ZrO2:(Si,Sn) in the polar Pca2₁ phase, on 3.12% and 3.12% of cation sites respectively, stress-free cell, one SQS of composition Zr30SiSnO64, uniform +P to -P reversal, polar ↔ spacer layers by DFT-LDA (remark: not checked against measurements) -> reaction energy of polarization switching, E_final − E_initial, without dopant rearrangement 3.4 meV per formula unit, spontaneous polarisation along c, taken as half the switched charge 44.3 μC/cm2
ZrO2:(Zn,W) in the polar Pca2₁ phase, on 3.12% and 3.12% of cation sites respectively, stress-free cell, one SQS of composition Zr30ZnWO64, uniform +P to -P reversal, polar ↔ spacer layers by r²SCAN+rVV10 (remark: not checked against measurements) -> reaction energy of polarization switching, E_final − E_initial, without dopant rearrangement -1.3 meV per formula unit, spontaneous polarisation along c, taken as half the switched charge 52.5 μC/cm2
polar orthorhombic (space group No. 29) Hf0.5Zr0.5O2 co-substituted with Al (3.12% of cation sites) and Gd (3.12% of cation sites) plus compensating O-site vacancies (1.56% of O sites), stress-free cell, one SQS of composition Hf15Zr15AlGdO63, uniform +P to -P reversal, polar ↔ spacer layers by DFT (PBEsol) (remark: not checked against measurements) -> reaction energy of polarization switching, E_final − E_initial, without dopant rearrangement 22.2 meV per formula unit, spontaneous polarisation along c, taken as half the switched charge 47.0 μC/cm2
polar orthorhombic (Pca21) ZrO2 with Sc on 12.5% of the cation sites and compensating vacancies on 3.12% of the O sites, (001) film at +2% biaxial strain, one quasi-random Zr28Sc4O62 cell, uniform polarization reversal through the tetragonal structure by r2SCAN meta-GGA (remark: not checked against measurements; the polar phase is strongly distorted; the tetragonal structure is distorted) -> reaction energy of polarization switching, E_final − E_initial, without dopant rearrangement 3.7 meV per formula unit, spontaneous polarisation along c, taken as half the switched charge 32.0 μC/cm2
Sb-doped wurtzite AlN with Sb on 4.17% of cation sites, cell relaxed to zero stress, single Al46Sb2N48 SQS, all units switched together via the layered hexagonal phase by r2SCAN meta-GGA (remark: not checked against measurements) -> reaction energy of polarization switching, E_final − E_initial, without dopant rearrangement 0.0 meV per formula unit
Hf0.5Zr0.5O2 (polar orthorhombic Pca2₁) doped with Zn on 3.12% of the cation sublattice and charge-balanced by vacancies on 1.56% of O sites, (111)-oriented film at +2% epitaxial strain, biaxial, one Zr16Hf15ZnO63 special quasirandom structure, uniform switching in which polar layers become spacers and vice versa by DFT (PBEsol) (remark: not checked against measurements) -> reaction energy of polarization switching, E_final − E_initial, without dopant rearrangement 10.8 meV per formula unit, spontaneous polarisation along c, taken as half the switched charge 45.3 μC/cm2
HfO2 (polar orthorhombic Pca2₁) doped with Ca on 6.25% of the cation sublattice and charge-balanced by vacancies on 3.12% of O sites, (001)-oriented film at 0% epitaxial strain, biaxial, one Hf30Ca2O62 special quasirandom structure, uniform switching in which polar layers become spacers and vice versa by r2SCAN meta-GGA (remark: not checked against measurements) -> reaction energy of polarization switching, E_final − E_initial, without dopant rearrangement 43.3 meV per formula unit, spontaneous polarisation along c, taken as half the switched charge 45.1 μC/cm2
polar orthorhombic (Pca21) Hf0.5Zr0.5O2 with Lu on 6.25% of the cation sites and compensating vacancies on 1.56% of the O sites, (001) film at +2% biaxial strain, one quasi-random Hf15Zr15Lu2O63 cell, uniform polarization reversal through the tetragonal structure by DFT (PBEsol) (remark: not checked against measurements; the tetragonal structure is no minimum here, so the path may pass by others) -> reaction energy of polarization switching, E_final − E_initial, without dopant rearrangement 9.2 meV per formula unit, spontaneous polarisation along c, taken as half the switched charge 43.4 μC/cm2
Zn-doped wurtzite BeO with Zn on 8.33% of cation sites, cell relaxed to zero stress, single Be44Zn4O48 SQS, all units switched together via the layered hexagonal phase by r2SCAN meta-GGA (remark: not checked against measurements) -> reaction energy of polarization switching, E_final − E_initial, without dopant rearrangement 0.1 meV per formula unit
polar orthorhombic (Pca21) Hf0.5Zr0.5O2 with Ti on 12.5% of the cation sites, (001) film, 0% biaxial strain, Hf14Zr14Ti4O64 SQS cell, homogeneous polarization switching via the tetragonal phase by r2SCAN meta-GGA (remark: not checked against measurements; the tetragonal structure is distorted) -> reaction energy of polarization switching, E_final − E_initial, without dopant rearrangement 5.3 meV per formula unit, spontaneous polarisation along c, taken as half the switched charge 48.8 μC/cm2
HfO2 (polar orthorhombic Pca2₁) doped with Al on 12.5% of the cation sublattice and charge-balanced by vacancies on 3.12% of O sites, (001) film, -2% biaxial strain, Hf28Al4O62 SQS cell, homogeneous polarization switching via the tetragonal phase by DFT (PBEsol) (remark: not checked against measurements; a more distorted form of the stress-free polar phase is lower) -> reaction energy of polarization switching, E_final − E_initial, without dopant rearrangement 14.5 meV per formula unit, spontaneous polarisation along c, taken as half the switched charge 39.5 μC/cm2
HfO2 (polar orthorhombic Pca2₁) doped with Sc on 6.25% of the cation sublattice and charge-balanced by vacancies on 1.56% of O sites, (001) film, +1% biaxial strain, Hf30Sc2O63 SQS cell, homogeneous polarization switching via the tetragonal phase by r2SCAN meta-GGA (remark: not checked against measurements; the tetragonal structure is distorted) -> reaction energy of polarization switching, E_final − E_initial, without dopant rearrangement 6.1 meV per formula unit, spontaneous polarisation along c, taken as half the switched charge 45.2 μC/cm2
HfO2:(Ba,Ta) in the polar Pca2₁ phase, on 3.12% and 6.25% of cation sites respectively, zero stress, one Hf29Ta2BaO64 SQS supercell, coherent switching path through the t-phase by r2SCAN meta-GGA (remark: not checked against measurements) -> reaction energy of polarization switching, E_final − E_initial, without dopant rearrangement -7.4 meV per formula unit, spontaneous polarisation along c, taken as half the switched charge 51.5 μC/cm2
HfO2:(Sr,W) in the polar Pca2₁ phase, on 6.25% and 6.25% of cation sites respectively, stress-free cell, one SQS of composition Hf28Sr2W2O64, uniform +P to -P reversal, polar ↔ spacer layers by r2SCAN meta-GGA (remark: not checked against measurements) -> reaction energy of polarization switching, E_final − E_initial, without dopant rearrangement -7.0 meV per formula unit, spontaneous polarisation along c, taken as half the switched charge 50.1 μC/cm2
polar orthorhombic (Pca21) Hf0.5Zr0.5O2 with Ce on 12.5% of the cation sites, (111) film at +2% biaxial strain, one quasi-random Hf14Zr14Ce4O64 cell, uniform polarization reversal with the polar and spacer layers swapping roles by DFT (PBEsol) (remark: not checked against measurements) -> reaction energy of polarization switching, E_final − E_initial, without dopant rearrangement 5.3 meV per formula unit, spontaneous polarisation along c, taken as half the switched charge 43.8 μC/cm2
ZrO2 (polar orthorhombic Pca2₁) doped with Mg on 6.25% of the cation sublattice and charge-balanced by vacancies on 3.12% of O sites, (001) film, 0% biaxial strain, Zr30Mg2O62 SQS cell, homogeneous polarization switching via the tetragonal phase by DFT (PBEsol) (remark: not checked against measurements; the polar phase is strongly distorted) -> reaction energy of polarization switching, E_final − E_initial, without dopant rearrangement 1.2 meV per formula unit, spontaneous polarisation along c, taken as half the switched charge 44.5 μC/cm2